Relaxed structures from a DFT study of the reaction O-Co(C5H5)* + N2H4 → O-Co(NHNH2)* + CpH (co-reactant's ligand exchange; following O-H* + CoCp2 → O-Co(C5H5)* + CpH; the grafted Co is bonded to one O and one OH of the surface) on α-cristobalite SiO2(101) with 4.9 single silanols per nm²

They can include metastable forms and reference structures, such as a clean host or a free molecule. Learned potentials proposed many of the starting structures, and made any amorphous part.

A slab (C5CoH24N2O64Si32, net moment 1 μB), relaxed in r2SCAN+rVV10 with the first 40 atoms held:
128
Lattice="12.8567 0 0 -2.0524 12.6918 0 0 0 25" pbc="T T F"
H 7.08 2.814 6
H 3.353 5.987 6
H -0.375 9.16 6
H 8.755 12.333 6
H 1.73 0.184 6.474
H 10.859 3.357 6.474
H 7.132 6.53 6.474
H 3.405 9.703 6.474
O 5.86 1.102 7.332
O 2.133 4.275 7.332
O 11.262 7.448 7.332
O 7.535 10.621 7.332
Si 6.589 2.542 7.355
Si 2.862 5.715 7.355
Si -0.866 8.888 7.355
Si 8.264 12.061 7.355
Si 2.254 0.294 7.843
O 9.266 0.518 7.774
Si 11.383 3.467 7.843
O 5.539 3.691 7.774
Si 7.656 6.64 7.843
O 1.812 6.864 7.774
Si 3.929 9.813 7.843
O 10.942 10.037 7.774
O 0 2.816 7.898
O 9.129 5.989 7.898
O 5.402 9.162 7.898
O 1.675 12.335 7.898
Si 5.232 0.017 8.345
O 2.383 1.84 8.29
Si 1.505 3.19 8.345
O 11.512 5.013 8.29
Si 10.634 6.363 8.345
O 7.785 8.186 8.29
Si 6.907 9.536 8.345
O 4.058 11.358 8.29
O 7.806 2.577 8.414
O 4.078 5.75 8.414
O 0.351 8.923 8.414
O 9.48 12.096 8.414
Si 9.109 1.722 8.847
Si 10.775 11.237 8.849
O 10.408 2.68 8.863
Si 5.376 4.889 8.856
O 6.678 5.847 8.865
Si 1.65 8.068 8.856
O 2.958 9.015 8.864
O -0.776 12.189 8.865
O 5.297 0.645 9.825
O 1.533 3.83 9.826
O 10.668 7.009 9.821
O 6.894 10.154 9.84
O 8.951 1.151 10.348
O 5.179 4.3 10.35
O 10.516 10.66 10.333
O 1.453 7.524 10.368
O 0.098 2.15 11.237
O 9.16 5.364 11.201
Si 9.977 6.761 11.25
O 1.775 11.639 11.178
Si 4.601 0.362 11.251
Si 0.883 3.567 11.274
O 5.481 8.52 11.346
Si 6.262 9.94 11.308
O 3.574 1.577 11.542
O -0.134 4.773 11.626
O 8.97 7.975 11.585
O 5.267 11.158 11.672
Si 11.065 10.839 11.844
Si 9.433 1.402 11.872
Si 5.641 4.484 11.892
Si 1.9 7.734 11.91
O -0.327 10.198 11.962
O 7.131 3.909 12.129
O 10.888 0.776 12.166
O 9.547 2.973 12.228
O 3.367 7.109 12.168
O -1.664 12.401 12.239
Si 8.67 4.322 12.347
O 5.724 6.052 12.274
O 5.737 0.394 12.408
Si 12.451 1.105 12.376
O 2.043 3.557 12.401
O 11.123 6.742 12.391
Si 4.92 7.441 12.423
O 2.016 9.283 12.352
O 7.452 9.97 12.408
Si 1.171 10.692 12.37
Si 3.35 2.65 12.732
Si 8.76 9.083 12.747
O 8.36 0.659 12.82
O 4.617 3.658 12.838
Si -0.397 5.904 12.754
O 0.85 6.927 12.848
O 10.042 10.065 12.84
Si 5.057 12.328 12.777
O 1.298 11.488 13.736
O -0.135 1.759 13.846
O 8.892 5.023 13.806
O 5.104 8.035 13.933
H 3.23 0.888 14.101
H 0.795 1.756 14.125
O 3.009 1.839 14.102
H 9.794 4.976 14.152
O -0.739 5.193 14.181
H 6.015 8.206 14.205
O 8.432 8.345 14.162
H -0.364 4.32 14.339
H 8.703 7.423 14.253
O 4.906 11.71 14.279
H 2.781 9.42 14.351
H 5.698 11.738 14.82
H 11.349 9.297 14.974
H -1.487 11.983 15.132
H 3.395 10.674 15.163
N 2.746 9.892 15.256
Co 0.963 10.652 15.393
C -0.955 9.883 15.693
C -0.947 11.311 15.783
H 3.963 8.437 15.872
N 3.26 9.036 16.3
H 2.491 8.435 16.574
C -0.059 9.394 16.665
H 0.176 8.354 16.838
C -0.093 11.696 16.858
H 2.18 0.016 17.163
C 0.487 10.52 17.385
H 1.222 10.466 18.174

A slab (C5CoH24N2O64Si32, net moment 1 μB), relaxed in r2SCAN+rVV10 with the first 40 atoms held:
128
Lattice="12.8567 0 0 -2.0524 12.6918 0 0 0 25" pbc="T T F"
H 7.08 2.814 6
H 3.353 5.987 6
H -0.375 9.16 6
H 8.755 12.333 6
H 1.73 0.184 6.474
H 10.859 3.357 6.474
H 7.132 6.53 6.474
H 3.405 9.703 6.474
O 5.86 1.102 7.332
O 2.133 4.275 7.332
O 11.262 7.448 7.332
O 7.535 10.621 7.332
Si 6.589 2.542 7.355
Si 2.862 5.715 7.355
Si -0.866 8.888 7.355
Si 8.264 12.061 7.355
Si 2.254 0.294 7.843
O 9.266 0.518 7.774
Si 11.383 3.467 7.843
O 5.539 3.691 7.774
Si 7.656 6.64 7.843
O 1.812 6.864 7.774
Si 3.929 9.813 7.843
O 10.942 10.037 7.774
O 0 2.816 7.898
O 9.129 5.989 7.898
O 5.402 9.162 7.898
O 1.675 12.335 7.898
Si 5.232 0.017 8.345
O 2.383 1.84 8.29
Si 1.505 3.19 8.345
O 11.512 5.013 8.29
Si 10.634 6.363 8.345
O 7.785 8.186 8.29
Si 6.907 9.536 8.345
O 4.058 11.358 8.29
O 7.806 2.577 8.414
O 4.078 5.75 8.414
O 0.351 8.923 8.414
O 9.48 12.096 8.414
Si 9.109 1.722 8.847
Si 10.775 11.237 8.848
O 10.407 2.68 8.863
Si 5.376 4.889 8.856
O 6.678 5.847 8.864
Si 1.651 8.069 8.857
O 2.958 9.016 8.863
O -0.777 12.189 8.865
O 5.294 0.648 9.824
O 1.527 3.828 9.828
O 10.662 7.009 9.822
O 6.9 10.156 9.838
O 8.95 1.148 10.348
O 10.517 10.654 10.33
O 5.182 4.302 10.351
O 1.461 7.528 10.37
Si 4.589 0.373 11.247
O 9.154 5.373 11.212
O 1.756 11.654 11.175
O 0.076 2.169 11.251
Si 0.874 3.579 11.277
Si 9.97 6.77 11.251
O 5.471 8.529 11.333
Si 6.254 9.947 11.299
O 3.57 1.595 11.534
O -0.131 4.796 11.625
O 8.964 7.987 11.585
O 5.26 11.171 11.644
Si 11.059 10.845 11.842
Si 9.424 1.401 11.873
Si 5.637 4.494 11.895
Si 1.901 7.753 11.913
O -0.334 10.205 11.977
O 7.126 3.92 12.142
O 10.877 0.775 12.176
O 9.537 2.972 12.223
O 3.367 7.132 12.192
O -1.671 12.41 12.222
O 5.719 6.063 12.268
O 2.012 9.302 12.349
O 5.724 0.398 12.407
Si 12.44 1.11 12.381
O 2.034 3.565 12.405
Si 8.668 4.325 12.355
O 11.118 6.76 12.392
Si 4.924 7.457 12.427
O 7.437 9.98 12.407
Si 1.165 10.706 12.373
Si 3.344 2.661 12.731
Si 8.748 9.097 12.744
O 8.347 0.656 12.818
O 4.609 3.671 12.838
Si -0.399 5.926 12.753
O 0.846 6.951 12.85
O 10.03 10.078 12.84
Si 5.044 12.328 12.76
O 1.296 11.511 13.735
O 8.903 5.014 13.817
O -0.139 1.741 13.858
O 5.148 8.059 13.928
H 3.228 0.889 14.089
H 0.79 1.734 14.135
O 3.009 1.841 14.097
H 9.81 4.968 14.151
O -0.752 5.22 14.18
H 6.074 8.155 14.189
O 8.404 8.361 14.158
H 8.733 7.463 14.283
O 4.879 11.682 14.253
H -0.322 4.384 14.383
H 2.607 9.051 14.572
H 5.699 11.576 14.74
H 3.346 10.489 14.764
H -1.329 9.012 14.928
H -1.608 11.691 14.977
N 2.718 9.823 15.225
Co 0.961 10.645 15.376
C -0.878 9.682 15.643
C -1.025 11.104 15.671
H 4.272 8.969 16.151
N 3.331 9.262 16.406
C 0.041 9.338 16.658
C -0.256 11.624 16.755
H 0.434 8.352 16.856
H -0.166 12.665 17.024
H 3.409 10.023 17.072
C 0.423 10.54 17.358
H 1.099 10.591 18.197

A slab (C5CoH24N2O64Si32, net moment 1 μB), relaxed in r2SCAN+rVV10 with the first 40 atoms held:
128
Lattice="12.8567 0 0 -2.0524 12.6918 0 0 0 25" pbc="T T F"
H 7.08 2.814 6
H 3.353 5.987 6
H -0.375 9.16 6
H 8.755 12.333 6
H 1.73 0.184 6.474
H 10.859 3.357 6.474
H 7.132 6.53 6.474
H 3.405 9.703 6.474
O 5.86 1.102 7.332
O 2.133 4.275 7.332
O 11.262 7.448 7.332
O 7.535 10.621 7.332
Si 6.589 2.542 7.355
Si 2.862 5.715 7.355
Si -0.866 8.888 7.355
Si 8.264 12.061 7.355
Si 2.254 0.294 7.843
O 9.266 0.518 7.774
Si 11.383 3.467 7.843
O 5.539 3.691 7.774
Si 7.656 6.64 7.843
O 1.812 6.864 7.774
Si 3.929 9.813 7.843
O 10.942 10.037 7.774
O 0 2.816 7.898
O 9.129 5.989 7.898
O 5.402 9.162 7.898
O 1.675 12.335 7.898
Si 5.232 0.017 8.345
O 2.383 1.84 8.29
Si 1.505 3.19 8.345
O 11.512 5.013 8.29
Si 10.634 6.363 8.345
O 7.785 8.186 8.29
Si 6.907 9.536 8.345
O 4.058 11.358 8.29
O 7.806 2.577 8.414
O 4.078 5.75 8.414
O 0.351 8.923 8.414
O 9.48 12.096 8.414
Si 9.109 1.722 8.845
Si 10.777 11.238 8.847
O 10.408 2.68 8.863
Si 5.377 4.89 8.857
O 6.679 5.847 8.864
Si 1.649 8.067 8.858
O 2.957 9.015 8.863
O -0.775 12.191 8.865
O 5.276 0.63 9.834
O 1.538 3.834 9.824
O 10.655 7.009 9.823
O 6.912 10.153 9.837
O 8.949 1.144 10.343
O 10.531 10.664 10.332
O 5.189 4.31 10.355
O 1.444 7.518 10.364
O 0.102 2.158 11.235
O 9.156 5.378 11.227
Si 4.593 0.383 11.274
Si 0.881 3.578 11.269
Si 9.972 6.775 11.26
O 5.46 8.539 11.329
Si 6.253 9.95 11.293
O 1.751 11.672 11.271
O 3.585 1.615 11.557
O -0.145 4.78 11.609
O 8.973 7.994 11.604
O 5.27 11.189 11.616
Si 11.073 10.853 11.844
Si 9.437 1.397 11.865
Si 5.651 4.511 11.897
Si 1.907 7.731 11.904
O -0.329 10.196 11.992
O 7.132 3.919 12.148
O 3.371 7.089 12.134
O 10.894 0.773 12.151
O 9.548 2.969 12.21
O -1.647 12.416 12.237
O 5.746 6.081 12.268
O 2.034 9.278 12.332
O 5.747 0.428 12.416
Si 12.453 1.112 12.371
O 2.035 3.582 12.403
Si 8.676 4.319 12.363
O 11.13 6.759 12.394
Si 4.912 7.456 12.411
O 7.424 9.98 12.414
Si 1.173 10.667 12.429
Si 3.351 2.694 12.739
Si -0.395 5.907 12.744
Si 5.059 12.333 12.747
O 8.369 0.651 12.816
O 4.612 3.707 12.846
O 0.857 6.923 12.844
Si 8.747 9.114 12.753
O 10.023 10.103 12.83
O -0.15 1.773 13.841
O 8.914 4.982 13.834
O 1.287 11.374 13.848
O 5.067 8.061 13.917
H 0.771 1.752 14.142
O 3.016 1.896 14.121
H 3.257 0.955 14.151
H 9.824 4.95 14.159
O -0.733 5.188 14.17
O 8.413 8.409 14.182
H -1.122 8.687 14.208
O 4.866 11.663 14.221
H -0.372 4.306 14.311
H 5.969 8.126 14.255
H 8.828 7.563 14.378
H 3.317 10.189 14.595
H 5.646 11.269 14.622
C -0.787 9.104 15.145
H -1.707 11.147 15.127
Co 0.96 10.248 15.335
N 2.86 9.888 15.457
H 3.099 8.905 15.554
C -1.085 10.419 15.627
H 0.535 7.515 15.954
C 0.099 8.498 16.054
H 3.734 11.52 16.158
N 3.583 10.583 16.522
C -0.418 10.604 16.871
C 0.343 9.435 17.122
H 2.913 10.681 17.279
H -0.449 11.49 17.487
H 0.98 9.261 17.978

A slab (C5CoH24N2O64Si32, net moment 1 μB), relaxed in r2SCAN+rVV10 with the first 40 atoms held:
128
Lattice="12.8567 0 0 -2.0524 12.6918 0 0 0 25" pbc="T T F"
H 7.08 2.814 6
H 3.353 5.987 6
H -0.375 9.16 6
H 8.755 12.333 6
H 1.73 0.184 6.474
H 10.859 3.357 6.474
H 7.132 6.53 6.474
H 3.405 9.703 6.474
O 5.86 1.102 7.332
O 2.133 4.275 7.332
O 11.262 7.448 7.332
O 7.535 10.621 7.332
Si 6.589 2.542 7.355
Si 2.862 5.715 7.355
Si -0.866 8.888 7.355
Si 8.264 12.061 7.355
Si 2.254 0.294 7.843
O 9.266 0.518 7.774
Si 11.383 3.467 7.843
O 5.539 3.691 7.774
Si 7.656 6.64 7.843
O 1.812 6.864 7.774
Si 3.929 9.813 7.843
O 10.942 10.037 7.774
O 0 2.816 7.898
O 9.129 5.989 7.898
O 5.402 9.162 7.898
O 1.675 12.335 7.898
Si 5.232 0.017 8.345
O 2.383 1.84 8.29
Si 1.505 3.19 8.345
O 11.512 5.013 8.29
Si 10.634 6.363 8.345
O 7.785 8.186 8.29
Si 6.907 9.536 8.345
O 4.058 11.358 8.29
O 7.806 2.577 8.414
O 4.078 5.75 8.414
O 0.351 8.923 8.414
O 9.48 12.096 8.414
Si 10.774 11.238 8.846
Si 9.106 1.719 8.851
O 10.407 2.676 8.864
Si 5.376 4.891 8.86
O 6.681 5.845 8.865
Si 1.65 8.07 8.864
O 2.959 9.015 8.862
O -0.776 12.189 8.866
O 5.307 0.641 9.824
O 1.528 3.816 9.833
O 10.653 6.996 9.829
O 6.932 10.169 9.825
O 8.921 1.145 10.349
O 10.508 10.665 10.33
O 5.178 4.335 10.369
O 1.455 7.562 10.389
Si 4.6 0.368 11.244
O 0.042 2.166 11.244
O 9.176 5.341 11.241
O 5.495 8.483 11.245
O 1.756 11.655 11.186
Si 0.862 3.564 11.276
Si 9.974 6.75 11.266
Si 6.26 9.913 11.261
O 3.583 1.599 11.505
O -0.127 4.794 11.621
O 8.962 7.961 11.605
O 5.23 11.112 11.589
Si 11.039 10.858 11.844
Si 9.377 1.36 11.888
Si 5.618 4.513 11.921
Si 1.894 7.786 11.939
O -0.351 10.226 11.978
O 10.844 0.751 12.16
O 7.106 3.941 12.168
O 3.368 7.176 12.185
O -1.694 12.42 12.241
O 9.482 2.926 12.266
O 5.689 6.072 12.342
O 5.735 0.387 12.404
Si 12.397 1.111 12.376
O 2.016 3.526 12.412
Si 8.657 4.307 12.385
O 11.131 6.758 12.399
Si 4.926 7.492 12.405
O 1.983 9.328 12.399
O 7.417 9.952 12.392
Si 1.144 10.728 12.39
Si 3.341 2.641 12.717
Si 8.736 9.088 12.748
Si 5.022 12.236 12.738
O 8.316 0.576 12.82
O 4.587 3.67 12.849
Si -0.389 5.917 12.757
O 10.012 10.078 12.831
O 0.85 6.948 12.86
O 1.232 11.586 13.733
O -0.209 1.77 13.849
O 8.9 4.992 13.846
O 5.18 8.226 13.846
H 3.136 0.782 13.912
O 3.05 1.753 14.058
H 0.701 1.709 14.17
H 9.81 4.958 14.172
O -0.731 5.193 14.177
H 6.092 8.19 14.17
O 8.386 8.377 14.171
H -0.761 8.917 14.207
H 4.942 10.525 14.156
O 4.842 11.487 14.178
H -0.367 4.313 14.323
H 8.776 7.514 14.348
C -0.523 9.36 15.162
H 10.938 11.109 15.232
H 3.201 11.667 15.279
Co 0.891 10.851 15.439
C -1.145 10.529 15.713
H 3.855 0.865 15.915
H 1.096 8.036 15.948
C 0.459 8.897 16.075
N 2.535 11.704 16.057
H 5.374 0.815 16.48
N 4.461 0.369 16.561
H 2.929 11.163 16.818
C -0.537 10.812 16.954
C 0.484 9.823 17.154
H -0.761 11.635 17.614
H 1.158 9.789 17.998

A slab (CoH18N2O64Si32, net moment 1 μB), relaxed in r2SCAN+rVV10 with the first 40 atoms held:
117
Lattice="12.8567 0 0 -2.0524 12.6918 0 0 0 25" pbc="T T F"
H 7.08 2.814 6
H 3.353 5.987 6
H -0.375 9.16 6
H 8.755 12.333 6
H 1.73 0.184 6.474
H 10.859 3.357 6.474
H 7.132 6.53 6.474
H 3.405 9.703 6.474
O 5.86 1.102 7.332
O 2.133 4.275 7.332
O 11.262 7.448 7.332
O 7.535 10.621 7.332
Si 6.589 2.542 7.355
Si 2.862 5.715 7.355
Si -0.866 8.888 7.355
Si 8.264 12.061 7.355
Si 2.254 0.294 7.843
O 9.266 0.518 7.774
Si 11.383 3.467 7.843
O 5.539 3.691 7.774
Si 7.656 6.64 7.843
O 1.812 6.864 7.774
Si 3.929 9.813 7.843
O 10.942 10.037 7.774
O 0 2.816 7.898
O 9.129 5.989 7.898
O 5.402 9.162 7.898
O 1.675 12.335 7.898
Si 5.232 0.017 8.345
O 2.383 1.84 8.29
Si 1.505 3.19 8.345
O 11.512 5.013 8.29
Si 10.634 6.363 8.345
O 7.785 8.186 8.29
Si 6.907 9.536 8.345
O 4.058 11.358 8.29
O 7.806 2.577 8.414
O 4.078 5.75 8.414
O 0.351 8.923 8.414
O 9.48 12.096 8.414
Si 9.107 1.722 8.847
O 10.407 2.678 8.863
Si 5.376 4.887 8.851
O 6.676 5.848 8.865
Si 1.653 8.067 8.862
O 2.957 9.019 8.861
Si 10.777 11.238 8.853
O -0.776 12.191 8.864
O 5.281 0.673 9.811
O 1.53 3.835 9.823
O 10.663 7.009 9.821
O 6.877 10.169 9.835
O 5.183 4.262 10.329
O 10.539 10.676 10.348
O 8.934 1.152 10.35
O 1.499 7.516 10.378
Si 4.565 0.415 11.229
O 0.047 2.203 11.243
O 9.127 5.408 11.223
O 1.737 11.694 11.167
Si 0.859 3.605 11.266
Si 9.965 6.794 11.252
O 5.44 8.567 11.349
Si 6.238 9.975 11.302
O 3.544 1.634 11.519
O -0.139 4.834 11.593
O 8.977 8.029 11.568
O 5.242 11.196 11.667
Si 9.407 1.424 11.873
Si 5.632 4.489 11.867
Si 1.911 7.775 11.93
Si 11.054 10.89 11.87
O -0.338 10.271 12.048
O 7.116 3.918 12.148
O 10.856 0.795 12.178
O 9.533 2.998 12.203
O 5.721 6.069 12.168
O -1.687 12.459 12.24
O 3.372 7.165 12.275
O 2.005 9.335 12.301
O 5.717 0.465 12.37
Si 12.414 1.152 12.383
O 2.012 3.597 12.402
Si 8.655 4.344 12.355
O 11.108 6.774 12.397
Si 4.946 7.456 12.424
O 7.43 10.007 12.394
Si 1.182 10.742 12.383
Si 3.323 2.695 12.723
Si -0.402 5.944 12.743
Si 8.743 9.131 12.733
O 8.324 0.699 12.834
O 4.591 3.705 12.828
Si 5.019 12.375 12.75
O 0.837 6.976 12.851
O 10.016 10.115 12.852
O -0.185 1.826 13.847
O 8.89 5.011 13.826
O 1.347 11.55 13.751
O 5.31 7.957 13.938
H 3.215 0.931 14.093
O 3.004 1.883 14.094
H 6.261 8.033 14.121
O 8.366 8.368 14.129
H 0.727 1.768 14.168
H 9.8 4.975 14.151
O -0.732 5.201 14.157
O 4.814 11.723 14.244
H -0.378 4.313 14.281
H 8.778 7.512 14.29
Co 2.618 10.93 14.921
H 5.333 12.11 14.954
H 4.546 9.49 15.231
N 3.608 9.602 15.611
H 3.73 7.613 15.749
N 3.269 8.418 16.16
H 2.278 8.314 16.318

A slab (CoH18N2O64Si32, net moment 1 μB), relaxed in r2SCAN+rVV10 with the first 40 atoms held:
117
Lattice="12.8567 0 0 -2.0524 12.6918 0 0 0 25" pbc="T T F"
H 7.08 2.814 6
H 3.353 5.987 6
H -0.375 9.16 6
H 8.755 12.333 6
H 1.73 0.184 6.474
H 10.859 3.357 6.474
H 7.132 6.53 6.474
H 3.405 9.703 6.474
O 5.86 1.102 7.332
O 2.133 4.275 7.332
O 11.262 7.448 7.332
O 7.535 10.621 7.332
Si 6.589 2.542 7.355
Si 2.862 5.715 7.355
Si -0.866 8.888 7.355
Si 8.264 12.061 7.355
Si 2.254 0.294 7.843
O 9.266 0.518 7.774
Si 11.383 3.467 7.843
O 5.539 3.691 7.774
Si 7.656 6.64 7.843
O 1.812 6.864 7.774
Si 3.929 9.813 7.843
O 10.942 10.037 7.774
O 0 2.816 7.898
O 9.129 5.989 7.898
O 5.402 9.162 7.898
O 1.675 12.335 7.898
Si 5.232 0.017 8.345
O 2.383 1.84 8.29
Si 1.505 3.19 8.345
O 11.512 5.013 8.29
Si 10.634 6.363 8.345
O 7.785 8.186 8.29
Si 6.907 9.536 8.345
O 4.058 11.358 8.29
O 7.806 2.577 8.414
O 4.078 5.75 8.414
O 0.351 8.923 8.414
O 9.48 12.096 8.414
Si 9.112 1.725 8.838
O 10.407 2.684 8.86
Si 5.375 4.888 8.852
O 6.676 5.847 8.865
Si 1.65 8.068 8.863
O 2.958 9.015 8.862
Si 10.771 11.236 8.854
O -0.777 12.186 8.864
O 1.523 3.827 9.824
O 10.672 7.018 9.816
O 6.901 10.147 9.841
O 5.31 0.607 9.855
O 8.955 1.155 10.333
O 5.173 4.272 10.333
O 10.483 10.682 10.343
O 1.469 7.536 10.383
O 1.676 11.615 11.105
Si 4.536 0.312 11.238
O 0.04 2.168 11.231
O 9.085 5.431 11.177
Si 9.954 6.795 11.234
Si 0.849 3.572 11.262
O 5.397 8.59 11.347
Si 6.245 9.977 11.301
O 3.57 1.57 11.538
O -0.155 4.791 11.598
O 8.974 8.032 11.552
O 5.334 11.261 11.637
Si 9.391 1.472 11.854
Si 5.61 4.495 11.875
Si 1.858 7.77 11.943
Si 10.986 10.874 11.871
O -0.417 10.219 12.005
O 10.82 0.817 12.207
O 9.545 3.05 12.154
O 7.102 3.944 12.15
O 5.672 6.078 12.19
Si 8.642 4.375 12.327
O 3.33 7.176 12.261
O -1.738 12.437 12.257
Si 12.386 1.145 12.391
O 2.015 3.551 12.381
O 11.085 6.739 12.388
Si 4.898 7.472 12.411
O 1.92 9.318 12.377
O 7.402 9.956 12.426
Si 1.08 10.721 12.36
O 5.594 0.209 12.513
Si 3.323 2.652 12.722
Si -0.433 5.902 12.743
O 8.236 0.837 12.773
O 4.584 3.672 12.822
Si 8.721 9.09 12.75
Si 5.103 12.341 12.83
O 0.805 6.933 12.851
O 9.97 10.103 12.872
O 1.18 11.611 13.681
O -0.194 1.84 13.84
O 8.892 5.061 13.789
O 5.233 7.995 13.932
H 3.066 0.872 14.05
O 2.997 1.847 14.095
H 9.8 4.999 14.12
H 6.183 8.08 14.12
O 8.358 8.284 14.125
Co 3.011 11.723 14.147
H 0.718 1.783 14.162
O -0.779 5.159 14.152
H 8.708 7.389 14.217
H -0.443 4.262 14.272
O 4.923 11.796 14.309
H 4.31 8.996 15.219
H 2.156 9.8 15.446
H 4.839 10.555 15.397
N 2.88 10.51 15.487
N 4.143 9.856 15.764
H 4.269 9.686 16.761

A slab (CoH18N2O64Si32, net moment 1 μB), relaxed in r2SCAN+rVV10 with the first 40 atoms held:
117
Lattice="12.8567 0 0 -2.0524 12.6918 0 0 0 25" pbc="T T F"
H 7.08 2.814 6
H 3.353 5.987 6
H -0.375 9.16 6
H 8.755 12.333 6
H 1.73 0.184 6.474
H 10.859 3.357 6.474
H 7.132 6.53 6.474
H 3.405 9.703 6.474
O 5.86 1.102 7.332
O 2.133 4.275 7.332
O 11.262 7.448 7.332
O 7.535 10.621 7.332
Si 6.589 2.542 7.355
Si 2.862 5.715 7.355
Si -0.866 8.888 7.355
Si 8.264 12.061 7.355
Si 2.254 0.294 7.843
O 9.266 0.518 7.774
Si 11.383 3.467 7.843
O 5.539 3.691 7.774
Si 7.656 6.64 7.843
O 1.812 6.864 7.774
Si 3.929 9.813 7.843
O 10.942 10.037 7.774
O 0 2.816 7.898
O 9.129 5.989 7.898
O 5.402 9.162 7.898
O 1.675 12.335 7.898
Si 5.232 0.017 8.345
O 2.383 1.84 8.29
Si 1.505 3.19 8.345
O 11.512 5.013 8.29
Si 10.634 6.363 8.345
O 7.785 8.186 8.29
Si 6.907 9.536 8.345
O 4.058 11.358 8.29
O 7.806 2.577 8.414
O 4.078 5.75 8.414
O 0.351 8.923 8.414
O 9.48 12.096 8.414
Si 1.646 8.056 8.844
Si 9.106 1.72 8.851
O 10.407 2.676 8.864
Si 5.378 4.897 8.857
O 6.682 5.85 8.862
O 2.95 9.012 8.862
Si 10.785 11.237 8.86
O -0.78 12.203 8.858
O 5.247 0.664 9.821
O 1.514 3.84 9.824
O 10.637 7.021 9.818
O 6.913 10.198 9.818
O 1.44 7.353 10.284
O 8.921 1.156 10.357
O 5.197 4.383 10.382
O 10.65 10.662 10.367
O 5.393 8.62 11.25
Si 4.521 0.502 11.252
O -0.014 2.273 11.265
Si 0.817 3.662 11.262
O 9.11 5.446 11.255
Si 9.932 6.842 11.251
Si 6.214 10.017 11.253
O 1.574 11.861 11.269
O 3.604 1.803 11.529
O -0.17 4.905 11.571
O 8.945 8.082 11.559
O 5.211 11.251 11.553
Si 1.866 7.749 11.793
Si 9.365 1.434 11.89
Si 5.619 4.645 11.926
O 1.957 9.338 11.855
Si 11.078 10.936 11.915
O 3.329 7.156 12.148
O 10.821 0.835 12.211
O 9.449 3.01 12.214
O 7.08 4.039 12.235
O -1.712 12.523 12.203
O 5.722 6.221 12.293
O -0.334 10.365 12.314
O 5.69 0.497 12.385
Si 12.38 1.2 12.396
O 1.959 3.673 12.412
Si 8.64 4.393 12.4
O 11.08 6.847 12.393
Si 4.859 7.581 12.373
O 7.363 10.036 12.391
Si 1.264 10.707 12.401
Si 3.314 2.846 12.731
Si -0.431 6.015 12.721
Si 8.704 9.185 12.726
Si 4.978 12.367 12.699
O 8.294 0.668 12.843
O 0.81 7.053 12.815
O 9.961 10.192 12.832
O 4.541 3.892 12.868
O 4.999 8.315 13.84
O 1.886 11.122 13.795
O -0.206 1.84 13.869
O 8.934 5.043 13.864
O 2.991 2.052 14.115
O -0.756 5.3 14.149
O 8.348 8.45 14.135
O 4.757 11.586 14.144
H 0.709 1.792 14.18
H 9.854 5.019 14.162
H 5.892 8.371 14.209
H 3.492 1.253 14.314
H 8.738 7.588 14.313
H -0.294 4.484 14.367
Co 3.341 10.014 14.41
H 5.493 11.601 14.762
H 2.824 7.7 14.989
H 0.623 8.175 15.128
N 2.57 8.651 15.247
N 1.281 8.605 15.777
H 0.979 9.552 15.966

A slab (CoH18N2O64Si32, net moment 3 μB), relaxed in r2SCAN+rVV10 with the first 40 atoms held:
117
Lattice="12.8567 0 0 -2.0524 12.6918 0 0 0 25" pbc="T T F"
H 7.08 2.814 6
H 3.353 5.987 6
H -0.375 9.16 6
H 8.755 12.333 6
H 1.73 0.184 6.474
H 10.859 3.357 6.474
H 7.132 6.53 6.474
H 3.405 9.703 6.474
O 5.86 1.102 7.332
O 2.133 4.275 7.332
O 11.262 7.448 7.332
O 7.535 10.621 7.332
Si 6.589 2.542 7.355
Si 2.862 5.715 7.355
Si -0.866 8.888 7.355
Si 8.264 12.061 7.355
Si 2.254 0.294 7.843
O 9.266 0.518 7.774
Si 11.383 3.467 7.843
O 5.539 3.691 7.774
Si 7.656 6.64 7.843
O 1.812 6.864 7.774
Si 3.929 9.813 7.843
O 10.942 10.037 7.774
O 0 2.816 7.898
O 9.129 5.989 7.898
O 5.402 9.162 7.898
O 1.675 12.335 7.898
Si 5.232 0.017 8.345
O 2.383 1.84 8.29
Si 1.505 3.19 8.345
O 11.512 5.013 8.29
Si 10.634 6.363 8.345
O 7.785 8.186 8.29
Si 6.907 9.536 8.345
O 4.058 11.358 8.29
O 7.806 2.577 8.414
O 4.078 5.75 8.414
O 0.351 8.923 8.414
O 9.48 12.096 8.414
Si 9.107 1.721 8.849
Si 1.647 8.058 8.849
O 10.407 2.677 8.865
Si 5.377 4.895 8.857
O 6.681 5.849 8.862
O 2.951 9.014 8.862
Si 10.784 11.237 8.859
O -0.78 12.201 8.859
O 5.257 0.665 9.819
O 1.517 3.837 9.825
O 10.64 7.016 9.82
O 6.908 10.189 9.823
O 1.446 7.39 10.304
O 8.923 1.154 10.354
O 5.194 4.36 10.373
O 10.627 10.665 10.363
Si 4.525 0.473 11.242
O 9.118 5.424 11.246
O 1.609 11.812 11.233
O 0.013 2.24 11.257
Si 0.829 3.639 11.264
Si 9.94 6.82 11.253
O 5.415 8.587 11.266
Si 6.222 9.99 11.263
O 3.586 1.755 11.528
O -0.172 4.868 11.581
O 8.949 8.056 11.569
O 5.213 11.217 11.583
Si 1.886 7.742 11.824
Si 9.382 1.423 11.883
Si 5.626 4.602 11.917
Si 11.081 10.914 11.907
O 2.006 9.327 11.954
O 3.347 7.125 12.143
O 10.835 0.814 12.196
O 9.473 2.995 12.22
O 7.091 3.995 12.208
O -1.699 12.496 12.226
O 5.736 6.175 12.288
O -0.327 10.325 12.253
O 5.691 0.479 12.381
Si 12.394 1.178 12.392
O 1.972 3.65 12.412
Si 8.645 4.371 12.39
O 11.087 6.82 12.395
Si 4.877 7.538 12.384
O 7.378 10.022 12.395
Si 1.259 10.705 12.402
Si 3.317 2.803 12.731
Si -0.421 5.989 12.724
Si 8.714 9.164 12.73
Si 4.985 12.366 12.694
O 8.307 0.655 12.833
O 0.82 7.02 12.814
O 9.977 10.163 12.836
O 4.557 3.836 12.86
O 1.787 11.201 13.805
O -0.205 1.834 13.862
O 8.919 5.029 13.855
O 5.049 8.248 13.856
O 2.995 2.004 14.113
O 8.35 8.433 14.141
H 0.707 1.782 14.182
H 9.837 5.007 14.161
O -0.741 5.276 14.156
H 5.962 8.314 14.171
O 4.768 11.633 14.176
H 3.426 1.152 14.258
H -0.319 4.43 14.341
H 8.734 7.568 14.316
Co 3.313 10.162 14.548
H 5.569 11.559 14.705
N 2.438 8.738 15.222
H 0.599 7.961 15.319
H 0.682 9.6 15.334
H 2.861 7.859 15.5
N 1.111 8.756 15.7
